DFT results

Task: estimate the r²SCAN result for rhombohedral Li<sub>3</sub>Sc<sub>3</sub>ZrS<sub>8</sub> (R-3m, #166).
Answer: volume per atom 19.2 Å³/atom

Q: What does r²SCAN+rVV10 give for C26H22N4O4 (P-1)?
A: The carbon 2p occupation number per atom is 2.7, the occupied C 2p band centre relative to the VBM is -4.78 eV, the hydrogen 1s occupation number per atom is 0.7, the occupied H 1s band centre relative to the VBM is -5.84 eV, the oxygen 2p occupation number per atom is 4.7 and the occupied O 2p band centre relative to the VBM is -3.65 eV.

Q: What does r²SCAN+rVV10 give for the Mössbauer signal from 119Sn nuclei in rhombohedral Sn<sub>2</sub>PTe (R-3m, #166)?
A: The isomer shift (IS) at the Sn site relative to CaSnO<sub>3</sub> or SnO<sub>2</sub> is 2.91 mm/s, the Sn Mössbauer ΔE<sub>Q</sub> is -0.12 mm/s, the Sn-site V<sub>zz</sub> is 1.48 ×10²¹ V/m² and the EFG asymmetry (Sn) is 0.00.

Q: What does r²SCAN give for orthorhombic barium monosilicide (BaSi) (Cmcm, #63)?
A: The real part of the relative permittivity at 633 nm is 7.3 and the imaginary relative permittivity (2nk) at 633 nm is 12.

Q: What does r²SCAN+rVV10 give for orthorhombic CsFe<sub>2</sub>Se<sub>3</sub> (Cmcm, #63)?
A: The magnetic moment per atom is 0.00 μB/atom.

Task: estimate the r²SCAN result for monoclinic Zn<sub>3</sub>Al<sub>24</sub>O<sub>40</sub> (Cm, #8).
Answer: stiffness coefficient c<sub>44</sub> 78.3 GPa, stiffness coefficient c<sub>55</sub> 75.6 GPa, stiffness coefficient c<sub>66</sub> 128 GPa, stiffness coefficient c<sub>15</sub> 29.9 GPa, stiffness coefficient c<sub>25</sub> -30.7 GPa and stiffness coefficient c<sub>35</sub> -4.2 GPa

Task: estimate the r²SCAN+rVV10 result for orthorhombic C<sub>10</sub>H<sub>4</sub>ClNO<sub>2</sub>S<sub>2</sub> (Pnma, #62).
Answer: closest H–Cl contact distance 2.92 angstrom

Task: estimate the r²SCAN result for the Mössbauer signal from 99Ru nuclei in rhombohedral Sc<sub>3</sub>Ru<sub>4</sub>Sn (R-3m, #166).
Answer: mean IS (vs. metallic Ru) -0.36 mm/s

Task: estimate the r²SCAN+rVV10 result for tetragonal Ba<sub>2</sub>AgAu<sub>3</sub>Bi<sub>4</sub> (P-4m2, #115).
Answer: density of electronic states at ε<sub>F</sub> 0.36 per eV per atom

Task: estimate the r²SCAN+rVV10 result for orthorhombic carbon (C) (Fmmm, #69) (remark: elastically unstable).
Answer: stiffness coefficient c<sub>11</sub> 1095 GPa, stiffness coefficient c<sub>12</sub> 189 GPa, stiffness coefficient c<sub>13</sub> -2.1 GPa, stiffness coefficient c<sub>22</sub> 1098 GPa, stiffness coefficient c<sub>23</sub> -7.3 GPa and stiffness coefficient c<sub>33</sub> 41.1 GPa

Task: estimate the r²SCAN result for tetragonal YPt<sub>4</sub>In<sub>6</sub> (I-42m, #121).
Answer: R(450 nm) 57 %, R(550 nm) 55 %, R(633 nm) 48 % and R(650 nm) 46 %

Task: estimate the r²SCAN+rVV10 result for Rb2SrCd2Te4 (C2/m).
Answer: energy separation between the two highest valence bands 0.04 eV